Simulation summary

Crystal; Space group; Case; Functional; Result
B27 TiSi; -; (001) surface, 7.4 Å film; DFT-r2SCAN; density of states within about 0.2 eV of the Fermi energy 0.952 states/eV per atom
Zr3HfO8; Pmm2, #25; N_{O} (site 6 of 6), 1 in 16; DFT-PBEsol; "cell spin magnetic moment 1 μ_B; largest atomic spin magnetic moment 0.519 μ_B"
NbTa3; Fm-3m, #225; Ti_{Ta} (next to 4 Nb and 4 Ta), 1 in 24; DFT-r2SCAN; "length of lattice vector a 6.610 Å; ⟨d⟩ from the doped site to its 8 NNs 2.866 Å; volumetric strain based on volume per atom -0.200 %"
BAlP2; R3m, #160; (11-20) surface, 8.8 Å film; DFT-PBE; calculated minimum direct band gap 0.862 eV